DFT results

Calculations on PbZrGeSiO$_8$ (I$\bar{4}$) with DFT (PBEsol) yield an enthalpy of formation of -2.25 eV/atom. Calculations on a sheet of 2H-tantalum disulfide (1 layer) with optB88-vdW (remark: doubtful: it includes the strain energy of another functional's geometry) yield an enthalpy of formation of -1.20 eV/atom. With PBE+D3, we obtain for a sheet of ordered Mg$_{0.5}$Zn$_{0.5}$Br$_2$ (P2/m) (1 layer) (remark: doubtful: it includes the strain energy of another functional's geometry) an enthalpy of formation of -1.29 eV/atom. Calculations on Ta6Mo (C2/m) with PET-OMat-S (machine-learned potential) yield an enthalpy of formation of -0.06 eV/atom. With rev-vdW-DF2, we obtain for PdSeS (Pca21) (remark: doubtful: it includes the strain energy of another functional's geometry) an enthalpy of formation of -0.27 eV/atom. With DFT (PBE), we obtain for Sr2Hf2Pb2As (Cc) an enthalpy of formation of -0.40 eV/atom. With DFT-LDA, we obtain for ordered Na$_{0.5}$Li$_{0.5}$TiO$_2$ (C2/m) (remark: doubtful: it includes the strain energy of another functional's geometry) an enthalpy of formation of -2.96 eV/atom. Calculations on NiCo$_2$Si$_6$ (P$\bar{3}$m1) with DFT (PBEsol) yield an enthalpy of formation of -0.55 eV/atom. Calculations on AlFe$_6$AsN$_2$ (I$\bar{4}$2m) with r2SCAN meta-GGA (remark: doubtful: it includes the strain energy of another functional's geometry) yield an enthalpy of formation of 0.01 eV/atom. Calculations on GaAgK$_2$F$_6$ (Fm$\bar{3}$m) with DFT (PBE) yield an enthalpy of formation of -2.42 eV/atom. With DFT (PBE), we obtain for Sn$_3$Ag$_5$Pd$_3$Co (P3m1) (remark: doubtful: it includes the strain energy of another functional's geometry) an enthalpy of formation of -0.05 eV/atom. Calculations on AcLa$_3$ (Pm$\bar{3}$m) with DFT (PBEsol) yield an enthalpy of formation of 0.01 eV/atom. With MS2, we obtain for VTi$_2$C$_3$ (Immm) (remark: doubtful: it includes the strain energy of another functional's geometry) an enthalpy of formation of -0.75 eV/atom. Calculations on InCo$_2$Sb (P2$_1$) with DFT (PBEsol) yield an enthalpy of formation of 0.06 eV/atom. With PET-OMAD-S (machine-learned potential), we obtain for ordered Cd$_{0.6}$Zn$_{0.4}$S$_{0.6}$Te$_{0.2}$Se$_{0.2}$ (P1) an enthalpy of formation of -0.60 eV/atom. With MACE-MPA-0 (machine-learned potential), we obtain for SnZr$_3$O$_8$ (I$\bar{4}$2m) an enthalpy of formation of -3.04 eV/atom.